Calculated properties

Q: What does PBEsol give for a neutral W-site vacancy (V_W) (site 2 of 2) in TaW₄N₅ in P-6m2 (pure-element reservoirs, 40-atom supercell)?
A: The E_f is -1.99 eV.